First-principles data

Formula	Space group	Theory	Density of states within about 0.4 eV of the Fermi level [states/eV per atom]
Cu1 F4 Sr1	Cmcm	DFT (PBEsol)	0.319